Calculated properties

crystal, space group, case, method, density of states within about 0.2 eV of the Fermi level [states/eV per atom]
ordered Mg0.25Cd0.25Zn0.5O, No. 99, -, DFT-LDA, 0.064
HfMoN2, No. 187, -2% biaxial strain in the (0001) plane, BLYP, 0.588